hexagonal Ta2CS (P6_3/mmc), (0001)-oriented surface / r2SCAN meta-GGA / surface energy: 0.7 J/m2
Cu2In3Sn (Fmm2) / r2SCAN meta-GGA / energy of formation: 0.0 eV/atom
orthorhombic Ta3Be2Si (Cmcm), (113)-oriented surface / DFT-LDA / surface energy: 3.1 J/m2
orthorhombic Sb2SiO5 (Cmc2_1), (100)-oriented surface / r2SCAN meta-GGA / surface energy: 0.4 J/m2
orthorhombic Pt2GeSi (Pmc2_1) / r2SCAN meta-GGA / bulk modulus: 169 GPa
Cu7V12O33 (P-1) / r²SCAN+U / density: 4.42 g/cm³ / energy above competing phases: 26 meV/atom
monoclinic LiTl5Ag4S10 (Pc) / r²SCAN+rVV10 / bulk modulus: 51 GPa
orthorhombic OsAlSb (Cmce), (101)-oriented surface / r²SCAN+rVV10 / work function: 4.6 eV
tetragonal Be2SiC2 (P4_2/nmc) / r²SCAN+rVV10 / density: 2.84 g/cm³ / energy above competing phases: 185 meV/atom / cohesive energy: 5.72 eV/atom
trigonal Cu2SiO3 (P-3) / r2SCAN meta-GGA / volume: 20 Å³/atom
rhombohedral VMnCo3Si (R3m) / r2SCAN meta-GGA / energy of formation: -0.3 eV/atom
orthorhombic HfW2B3 (Cmcm) / r2SCAN meta-GGA / calculated band gap: 0.0 eV
monoclinic Mg7Ge9O24 (P2) / r2SCAN meta-GGA / bulk modulus: 109 GPa
rhombohedral Hf5B12 (R-3m) / r2SCAN meta-GGA / energy of formation: -0.8 eV/atom
Cs2La4O4Te3 (I4/mmm) / r2SCAN meta-GGA / density: 5.94 g/cm³ / cohesive energy: 5.45 eV/atom
orthorhombic YIrB2 (Amm2), (211)-oriented surface / r2SCAN meta-GGA / surface energy: 1.6 J/m2
cubic ScAg2In (Fm-3m), (110)-oriented surface / r2SCAN meta-GGA / work function: 4.2 eV
La4IrCu2Si3HCl (R3m) / r2SCAN meta-GGA / energy of formation: -1.0 eV/atom
orthorhombic niobium(IV) oxide (Pna2_1) / G0W0 from r²SCAN (with r²SCAN's spin-orbit coupling added) / calculated least direct gap by G0W0 with spin-orbit coupling: 1.19 eV / calculated excess of the least direct gap over the band gap by G0W0 with spin-orbit coupling: 0.09 eV
CuMnS2 (Cm), (112) surface / r2SCAN meta-GGA / surface energy: 0.5 J/m2
rhombohedral ScTiN (R-3m) / r2SCAN meta-GGA / volume: 14 Å³/atom
Th2Co14B (P42/mnm) / r2SCAN meta-GGA / volume: 13 Å³/atom
tetragonal MnAl2 (I4/mmm), spin-unpolarized / r2SCAN meta-GGA / volume: 13 Å³/atom
Ti17Ta3PtAu11C16 (Cm) / r2SCAN meta-GGA / net moment: 0.0 μB/atom